formula; system; method; length of the breaking Pt–F bond [Å]; Mayer bond order (MBO) of the Pt–F bond being broken; length of the breaking H–N bond [Å]; Mayer bond order (MBO) of the H–N bond being broken; Pt···N separation in the nascent bond [Å]; Mayer bond order of the developing platinum–nitrogen bond
TS of the protolysis PtF6(g) + HN(CH3)2(g) → Pt(N(CH3)2)F5(g) + HF(g); triplet channel; ωB97X-D3(BJ); 2.62; 0.17; 1.57; 0.13; 2.72; 0.17